DFT results

[HSE06 hybrid DFT] elemental silicon-I, substitutional Ag (AgSi), charge -2, spin 1/2, about C1 symmetry, nucleus: Si with 4 Si at 2.35 to 2.36 Å, 3.84 Å from the atom with the most spin (remark: the isotropic part lacks core polarization): ²⁹Si a_iso = -20.6 MHz, axial spin-dipolar term b of the ²⁹Si A-tensor (A∥ = a_iso + 2b) = -2.91 MHz
[r²SCAN on HSE06 geometries] β-trisilicon tetranitride (space group P6₃/m), H–C defect pair (Hᵢ–C_N), charge -1, spin 1/2, on the N site with 3 Si at a mean 1.74 Å, about Cs symmetry, nucleus: Si with 4 N at 1.73 to 1.84 Å, with the most spin, mean of 2 alike (remark: this charge is never the stable one; the isotropic part lacks core polarization): ²⁹Si a_iso = -60.1 MHz, axial spin-dipolar term b of the ²⁹Si A-tensor (A∥ = a_iso + 2b) = -20.7 MHz
[PBEsol on HSE06 geometries] sinoite (disilicon dinitride oxide), Zn-on-Si substitution (ZnSi), charge 0, spin 1, about C1 symmetry, nucleus: Si with 1 O at 1.62 Å and 3 N at 1.71 to 1.74 Å, 1.74 Å from the atom with the most spin, mean of 2 alike (remark: the isotropic part lacks core polarization): ²⁹Si a_iso = 8.85 MHz, axial spin-dipolar term b of the ²⁹Si A-tensor (A∥ = a_iso + 2b) = 0.19 MHz
[HSE06 hybrid DFT] alpha-quartz SiO2 (space group P3221), vacancy of O next to a vacancy of Si, charge -1, spin 1/2, about C1 symmetry, nucleus: Si with 4 O at 1.59 to 1.65 Å, 1.59 Å from the atom with the most spin (remark: the isotropic part lacks core polarization): ²⁹Si a_iso = 24.3 MHz, axial spin-dipolar term b of the ²⁹Si A-tensor (A∥ = a_iso + 2b) = -1.68 MHz
[DD-PBE0 on HSE06 geometries] 4H-carborundum (space group P6₃mc), Cl-on-C substitution (ClC), 4H polytype, charge 0, spin 1/2, on the hexagonal site of C, about Cs symmetry, nucleus: Si with 3 C at 1.83 Å, 1 Cl at 2.51 Å and 3 Si at 2.63 to 2.64 Å, with the most spin (remark: the isotropic part lacks core polarization): ²⁹Si a_iso = -139 MHz, axial spin-dipolar term b of the ²⁹Si A-tensor (A∥ = a_iso + 2b) = -45.4 MHz
[PBEsol on HSE06 geometries] zinc-blende SiGe, Si vacancy (VSi), an ordered alloy, charge -2, spin 1, about C3v symmetry, nucleus: Si with 4 Ge at 2.40 to 2.41 Å, 2.41 Å from the atom with the most spin, mean of 3 alike (remark: the ground state is unsure; rough, as it's sensitive to the k-mesh; the isotropic part lacks core polarization): ²⁹Si a_iso = -4.38 MHz, axial spin-dipolar term b of the ²⁹Si A-tensor (A∥ = a_iso + 2b) = -0.91 MHz
[DD-PBE0 on HSE06 geometries] α-Al2O3 (space group R-3c), Si on Al's site next to interstitial H, charge +1, spin 1/2, about C1 symmetry, nucleus: Si with 6 O at 1.76 to 1.88 Å, part of the defect, 3.61 Å from the atom with the most spin (remark: this charge is never the stable one; the isotropic part lacks core polarization): ²⁹Si a_iso = -7.96 MHz, axial spin-dipolar term b of the ²⁹Si A-tensor (A∥ = a_iso + 2b) = -0.71 MHz
[r²SCAN on HSE06 geometries] hafnium zirconate (space group Pc), Si-on-Hf substitution (SiHf), polar orthorhombic phase, Hf and Zr in alternate (001) planes, charge +1, spin 1/2, about C1 symmetry, nucleus: Si with 4 O at 1.62 to 1.70 Å and 1 Zr at 2.94 Å, part of the defect, 3.3 Å from the atom with the most spin (remark: the isotropic part lacks core polarization): ²⁹Si a_iso = 0.64 MHz, axial spin-dipolar term b of the ²⁹Si A-tensor (A∥ = a_iso + 2b) = -0.34 MHz